DFT results

## rutile (titania), Ir<sub>Ti</sub>, charge +2, spin 3/2, about D2h symmetry, nucleus: O with 3 Ti at 1.93 to 2.00 Å, 3.5 Å from the atom with the most spin, mean of 4 alike
HSE06 results
smallest-magnitude principal value of the ¹⁷O hyperfine tensor: 0.21 MHz
¹⁷O principal hyperfine coupling constant (middle by magnitude): 0.38 MHz
principal component of A(¹⁷O) with the largest absolute value: -1.39 MHz
core contribution to the ¹⁷O Fermi contact term: 0.40 MHz

## sapphire (aluminum oxide), Ca<sub>Al</sub>-Si<sub>Al</sub>, charge -1, spin 1/2, about C1 symmetry, nucleus: O with 1 Si at 1.72 Å and 3 Al at 1.90 to 2.06 Å, 1.72 Å from the atom with the most spin
HSE06 results
remark: this charge is never the stable one
smallest-magnitude principal value of the ¹⁷O hyperfine tensor: -68.5 MHz
¹⁷O principal hyperfine coupling constant (middle by magnitude): -69.0 MHz
principal component of A(¹⁷O) with the largest absolute value: -88.0 MHz
core contribution to the ¹⁷O Fermi contact term: 3.49 MHz

## polar orthorhombic hafnia (Pca2<sub>1</sub>, No. 29), N<sub>O</sub>-N<sub>O</sub>, charge +3, spin 1/2, on the O site with 3 Hf at a mean 2.10 Å and the O site with 4 Hf at a mean 2.18 Å, about C1 symmetry, nucleus: O with 4 Hf at 2.14 to 2.28 Å, 4.39 Å from the atom with the most spin
HSE06 results
remark: the electron may be partly the host's own
smallest-magnitude principal value of the ¹⁷O hyperfine tensor: -1.51 MHz
¹⁷O principal hyperfine coupling constant (middle by magnitude): -1.58 MHz
principal component of A(¹⁷O) with the largest absolute value: -5.44 MHz
core contribution to the ¹⁷O Fermi contact term: 0.98 MHz

## zincite (zinc(II) oxide), Ag<sub>Zn</sub>-Na<sub>Zn</sub>, charge -1, spin 1/2, about Cs symmetry, nucleus: O with 3 Zn at 1.93 to 1.97 Å and 1 Ag at 2.12 Å, 2.12 Å from the atom with the most spin
HSE06 results
remark: sensitive to the k-mesh
smallest-magnitude principal value of the ¹⁷O hyperfine tensor: 2.06 MHz
¹⁷O principal hyperfine coupling constant (middle by magnitude): 2.89 MHz
principal component of A(¹⁷O) with the largest absolute value: -34.5 MHz
core contribution to the ¹⁷O Fermi contact term: 9.82 MHz

## baddeleyite (zirconium dioxide), Nb<sub>Zr</sub>-O<sub>i</sub>, charge -2, spin 1/2, about C1 symmetry, nucleus: O with 1 Nb at 2.09 Å, 2 Zr at 2.09 to 2.17 Å and 2 O at 2.32 to 2.37 Å, part of the defect, 2.09 Å from the atom with the most spin
HSE06 results
smallest-magnitude principal value of the ¹⁷O hyperfine tensor: 2.03 MHz
¹⁷O principal hyperfine coupling constant (middle by magnitude): 5.51 MHz
principal component of A(¹⁷O) with the largest absolute value: -11.1 MHz
core contribution to the ¹⁷O Fermi contact term: 1.66 MHz

## rock-salt magnesia, Na<sub>Mg</sub>-Na<sub>Mg</sub>, charge -1, spin 1/2, about C2v symmetry, nucleus: O with 4 Mg at 2.00 to 2.07 Å and 2 Na at 2.21 Å, 3.37 Å from the atom with the most spin
HSE06 results
remark: HSE06, which gave the structure, may spread the hole too far
smallest-magnitude principal value of the ¹⁷O hyperfine tensor: 2.58 MHz
¹⁷O principal hyperfine coupling constant (middle by magnitude): 2.64 MHz
principal component of A(¹⁷O) with the largest absolute value: -12.0 MHz
core contribution to the ¹⁷O Fermi contact term: 4.00 MHz

## hexagonal germania, F<sub>O</sub>-Hf<sub>Ge</sub>, charge 0, spin 1/2, about C1 symmetry, nucleus: O with 2 Ge at 1.74 to 1.77 Å, 1.77 Å from the atom with the most spin, the higher in isotropic coupling's size of 2 such
HSE06 results
remark: this charge is never the stable one
smallest-magnitude principal value of the ¹⁷O hyperfine tensor: -43.6 MHz
¹⁷O principal hyperfine coupling constant (middle by magnitude): -44.4 MHz
principal component of A(¹⁷O) with the largest absolute value: -114 MHz
core contribution to the ¹⁷O Fermi contact term: 18.7 MHz

## monoclinic gallium(III) oxide, C<sub>O</sub>-Ge<sub>Ga</sub>, charge 0, spin 1/2, on the Ga site with 4 O at a mean 1.84 Å and the O site with 3 Ga at a mean 1.87 Å, about C1 symmetry, nucleus: O with 3 Ga at 1.85 to 1.94 Å, 2.75 Å from the atom with the most spin
HSE06 results
smallest-magnitude principal value of the ¹⁷O hyperfine tensor: -21.1 MHz
¹⁷O principal hyperfine coupling constant (middle by magnitude): -21.2 MHz
principal component of A(¹⁷O) with the largest absolute value: -43.8 MHz
core contribution to the ¹⁷O Fermi contact term: 5.90 MHz